Computed values

When CH3Br* → CH3* + Br* on Mo(321) is calculated with r2SCAN+rVV10//rev-vdW-DF2 (remark: the same calculation in rev-vdW-DF2 missed its lab check), the forward barrier E_a,fwd, referenced to the adsorbed reactant is 0.13 eV and the apparent activation energy relative to the gas-phase reactant is -1.05 eV.

We ran BEEF-vdW on rescaled rev-vdW-DF2 geometries on substitutional P at the Ta site 0.8 Å below the Si-terminated TaSi2(10-12) surface (P shifts off the site during geometry optimization) (remark: the same calculation in rev-vdW-DF2 missed its lab check on pure metals) and found that its P-on-Ta defect formation energy E_f (chemical potentials: gas-phase PH3 − 3/2 H2 for P, elemental solid for Ta) is 1.59 eV.

When an O atom (bonded to 3 Ga at 1.78 to 1.94 Å) in amorphous form of Ga2O3 (melt-quench model no. 3, without defects) is calculated with HSE06 on r2SCAN geometries (remark: such values missed their lab check; a learned potential made the glass), the ¹⁷O NMR quadrupolar coupling parameter C_Q is 6.30 MHz.

We ran HSE06 on a vanadium-on-lanthanum substitution in A-type lanthana (lowest-energy structure taken separately for each charge) (remark: the supercell may bias an open shell's anisotropy; not checked against measurements) and found that its CTL (+2/+1) referenced to the valence band edge, cell volume changed hydrostatically by -1.5% is 2.424 eV, its CTL (+2/+1) referenced to the valence band edge, cell volume changed hydrostatically by +1.5% is 2.567 eV, its (+2/+1) charge transition level above the VBM at -2% biaxial strain in the (001) plane is 2.444 eV, its (+2/+1) charge transition level above the VBM at +2% biaxial strain in the (001) plane is 2.482 eV, its defect level E(+2/+1) − E_v in the most stable orientation, uniaxially stressed along [100] to -1% strain is 2.453 eV and its defect level E(+2/+1) − E_v in the most stable orientation, uniaxially stressed along [100] to +1% strain is 2.475 eV.

When a Si atom (bonded to 4 O at 1.60 to 1.64 Å; 4.0 Å into the amorphous SiO2 from the interface) in a stack of SiO2 on 4H-SiC(1-100) is calculated with r2SCAN ΔSCF on HSE06 geometries (remark: atoms' shifts narrowly missed their lab check; one small model of the interface; the frozen core made Si's shifts 12% too large in test molecules; includes this model's interface dipole), the Si 2p XPS peak shift toward higher binding energy from the average position inside the 4H-SiC is 2.71 eV.

We ran transition-state theory on PBE0-D3(BJ) on the gas-phase reaction TeH(nPr) → TeH2 + propene (remark: not checked against measurements) and found that its log10(k∞/s⁻¹) at 200 °C is -8.6, its log10(k∞/s⁻¹) at 300 °C is -4.6 and its log10(k∞/s⁻¹) at 400 °C is -1.7.

When the reaction Zr(C2H5)2* + 2 F* → ZrF2(C2H5)2(g) at the added Zr atom (originally bonded to 6 F) on β-ZrF4(100) bearing one additional ZrF4 unit (A = 1.54 nm² per surface cell) is calculated with RPBE//r2SCAN+rVV10 (remark: not checked against measurements), the energy required for desorption of the etch product is -0.06 eV.

When CaSi2 (calcium disilicide) (R-3m, rhombohedral) (0.2 atomic percent excess calcium) is calculated with RPBE + dilute-defect thermodynamics (remark: the same calculation in r2SCAN missed its lab check on diffusion in compounds; a lower path may exist), the Q_eff ⊥ c (300 °C, Ca antisite-vacancy pair, formation + migration) is 1.73 eV and the Q_eff ⊥ c (300 °C, Si antisite-vacancy pair, formation + migration) is 6.93 eV.

When [Zn(NH2OH)(H2O)5]²⁺ dissolved in water (octahedral, singlet, ligand bound by 1 amine N, protonated at O on N; ligand, in any protonation state: hydroxylamine) is calculated with B3LYP-D4/C-PCM with no outer waters (remark: a structure keeps a stray imaginary mode), the O-H bond distance (most positive H) is 0.971 angstrom, the zero-point energy is 433.1 kJ/mol and the number of atoms directly bonded to the zinc atom is 6.

We ran r2SCAN ΔSCF on r2SCAN+rVV10 geometries on a surface Sn atom (bonded to 5 O, and to O of the adsorbate; 1.4 Å below the adsorbate-free surface's top heavy atom) beside the adsorbed product of the step MoO2Cl2 → MoO2Cl* + Cl* on clean rutile SnO2(110) surface (surface coverage 0.78 nm⁻²) (remark: its lab check passed, but had no case like this; its calibration, in a metal, may not carry over; the product may have lower forms) and found that its Sn 3d5/2 BE (vs. E_vac of the adsorbate-free surface, one-point calibration to experiment) is 493.42 eV.

When the electron-attachment-induced fragmentation of vapor-phase ScCl2(SH) into ScCl(SH)⁻ and neutral Cl is calculated with PBE0-D3(BJ)//ωB97X-D3(BJ) (remark: not checked against measurements), the 0 K thermochemical threshold energy is 3.80 eV.

We ran PBEsol on polar orthorhombic (Pca21) Hf0.5Zr0.5O2 with Ge on 6.25% of the cation sites ((111)-oriented film, ε = +1% (biaxial), one Hf15Zr15Ge2O64 special quasirandom structure, monodomain, x1 along the long cell axis, x3 along P referenced to fluorite) (remark: not checked against measurements) and found that its elastic constant C44 is 79 GPa, its elastic constant C55 is 55 GPa and its elastic constant C66 is 98 GPa.

We ran scalar-relativistic r2SCAN on an isolated pair of neutral K and Cu atoms (lowest electronic state found, head-on collision, by centre-of-mass energy) (remark: not checked against measurements) and found that its r_min(E = 1 eV) is 1.820 angstrom, its r_min(E = 3 eV) is 1.662 angstrom, its r_min(E = 10 eV) is 1.426 angstrom, its r_min(E = 30 eV) is 1.192 angstrom, its r_min(E = 100 eV) is 0.924 angstrom and its r_min(E = 300 eV) is 0.704 angstrom.

We ran transition-state theory on rev-vdW-DF2//r2SCAN+rVV10 on the reaction HfCp(NMe2)3 → C11H22HfN3* + H* (by C-H scission; HfCp(NMe2)3 = (cyclopentadienyl)tris(dimethylamido)hafnium) at a full inhibitor layer of hexanethiol (bound by HexSH → C6H13S* + ½ H2; 6.1 per nm²) on bare W(110) (1.48 nm² cell, gas at 10 Pa) (remark: not checked against measurements; from a constrained structure, not a true saddle; other bonds change too; the final products' energy is unknown; the inhibitors move aside, over an unknown barrier; with estimated vibrations) and found that its log10(r_net / s⁻¹) per site at 150 °C, competing reactions neglected is -146.3, its log10(r_net / s⁻¹) per site at 250 °C, competing reactions neglected is -119.7 and its log10(r_net / s⁻¹) per site at 350 °C, competing reactions neglected is -101.6.

We ran a collision-limit estimate on ωB97M(2)//PBE0-D3(BJ) on the gas-phase reaction TiF3 → TiF2 + F (remark: not checked against measurements) and found that its log10 of the upper limit to the high-pressure-limit rate constant (s⁻¹) at 200 °C is -50.9, its log10 of the upper limit to the high-pressure-limit rate constant (s⁻¹) at 300 °C is -39.0 and its log10 of the upper limit to the high-pressure-limit rate constant (s⁻¹) at 400 °C is -30.7.

We ran ωB97M-V//ωB97X-D3(BJ) on loss of Br⁺ from gas-phase PBr3⁺ leaving neutral PBr2 (remark: not checked against measurements) and found that its ΔE of dissociation at 0 K is 4.87 eV.

We ran HSE06 on an interstitial O2 molecule in amorphous In-Ga-Zn oxide (In:Ga:Zn = 5:1:6) (at a site beside a void where it rests at charge 0 as a triplet O2 molecule, with O bonded to Zn at 2.33 Å, and O bonded to In at 2.56 Å, Fermi level at the conduction band minimum, against O2 gas) (remark: a learned potential made the glass; not checked against measurements, and a related check on crystals missed; without dispersion; one site in one model) and found that its E_form, charge state 0 is 1.52 eV and its E_form, charge state -2 is 0.52 eV.

When the TiSi(210) surface reaction SiHBr* → SiH* + Br* (Si-terminated slab, cell edges b < c < a) is calculated with harmonic transition-state theory on rev-vdW-DF2 (remark: this method missed its lab check on barriers), the lg(k_fwd/s⁻¹) at 200 °C is 11.1, the lg(k_fwd/s⁻¹) at 300 °C is 11.4, the lg(k_fwd/s⁻¹) at 400 °C is 11.6 and the log10 of the site-normalized backward rate constant in s⁻¹ at unit coverages, 300 °C is 11.5.

When NBN* → BN* + N* on Rh(211) is calculated with optB88-vdW//rev-vdW-DF2 (remark: not checked against measurements), the reaction energy relative to isolated adsorbed species, without coadsorbate interactions is -0.52 eV.

We ran r2SCAN on YNiGe (Pnma, orthorhombic) (structure optimized with r2SCAN, axes chosen so that c > a > b) and found that its v_F (Fermi-surface average) is 4.21 ×10⁵ m/s.

When gallium-doped SiGe (F-43m) with a dopant concentration of 2.2×10²⁰ atoms/cm³ (0.926% of the silicon replaced) (ordered-alloy model, periodic arrangement of neutral dopant atoms, cell size and shape as in the undoped r2SCAN bulk) is calculated with r2SCAN (remark: the same calculation in HSE06 missed its lab check), the Δm*_opt/m*_opt due to SOC (undoped host, rigid bands, same p) is 18 %.

We ran DD-PBE0 on HSE06 geometries on N_O in cubic yttria (charge +3, spin 1, about C1 symmetry, nucleus: O with 4 Y at 2.28 to 2.31 Å, 2.88 Å from the atom with the most spin) (remark: this charge is never the stable one) and found that its Fermi contact hyperfine coupling a_iso of ¹⁷O is -2.75 MHz, its ¹⁷O axial hyperfine parameter b with A∥ = a + 2b is -2.74 MHz, its ¹⁷O quadrupole coupling constant is 1.02 MHz and its net spin within the atom's Voronoi cell is 0.029 electrons.

When an ordered monolayer of the alcohol C18H38O (R-OH → RO* + H*, R = octadecyl, H* on a surface anion) on uncoated Cu2O(111) substrate (surface density 4.84 molecules per nm², 3 in each cell) is calculated with optB88-vdW on rev-vdW-DF2 geometries (remark: not checked against measurements; a non-stoichiometric surface may be more stable; not every molecule is bonded to the surface; protons moved, so the layer isn't quite the equation's product; includes a rearrangement of the surface), the energy change per molecule on reaction of the gas with the uncoated surface (negative if energy is released) is -3.16 eV.

When an O atom (neighbours Ga at 1.81 Å (which has 4 O), Ga at 1.83 Å (4 O); 2.63 Å from the defect) at an O vacancy holding one H (charge +1; as H on metal; the missing O was bonded to 1 In, 2 Ga and 1 Zn; nearest metals Ga at 1.7 Å, In at 2.5 Å, Ga at 2.6 Å, Zn at 2.7 Å and Ga at 3.4 Å) in low-density a-InGaZnO4 (ρ = 5.53 g/cm³) is calculated with LAK ΔSCF on r2SCAN geometries (remark: not checked against measurements; a learned potential made the glass; without the cell's charged background, about 0.2 eV higher per unit of positive charge), the XPS chemical shift ΔE_b of the O 1s level relative to its mean in the defect-free film is -0.50 eV.